Computed values

Task: estimate the DFT-PBEsol result for RhCu2 [P-62m].
Answer: calculated band gap 0.00 eV

Q: What does vdW-DF-cx give for CsRbTe2 [Pmc21] (-2% biaxial strain in the (001) plane)?
A: The calculated band gap is 0.87 eV.

Task: estimate the r2SCAN+rVV10 result for Ba2CuO2F [R-3m].
Answer: calculated band gap 2.47 eV

Q: What does DFT-r2SCAN give for BaLuCuSe3 [Cmcm]?
A: The electron effective mass m* is 0.53 m0.

Task: estimate the DFT-HSE06 result for ZrAuCu2 [Pmm2] (keeping the ZrAuAg2 lattice).
Answer: calculated band gap 0.00 eV

Q: What does DFT-HSE06 give for Zr2SiSb3 [P-4m2] (remark: doubtful: it includes the strain energy of another functional's geometry)?
A: The formation energy is -0.68 eV atom⁻¹.

Q: What does r2SCAN+D3(BJ) give for Hg3As2I2 [P-1]?
A: The lowest zone-center optical phonon frequency (negative if imaginary) is 26.99 cm^-1.

Q: What does DFT-PBEsol give for K2NiCl4 [P4/mmm] (remark: doubtful)?
A: The mean clamped-ion dielectric constant is 2.765 and the long-wavelength refractive index n_∞ averaged over polarisation directions is 1.663.

Q: What does MS-B86bl give for CdO [I4/m] (uniaxial strain ε = +1.2% along [100])?
A: The calculated minimum direct band gap is 0.507 eV.
As measured, unstrained CdO (Fm-3m) has a smallest direct gap of 2.3 eV (approximate).

Task: estimate the HSE06@PBE result for AuF [I4_1/amd].
Answer: calculated band gap 1.35 eV

Task: estimate the DFT-r2SCAN result for Sc3Ru2Ni [P4/mmm].
Answer: formation energy -0.61 eV atom⁻¹

Q: What does DFT-PBEsol give for HgZn7S4Se4 [P3m1]?
A: The electron effective mass m* is 0.09 m0.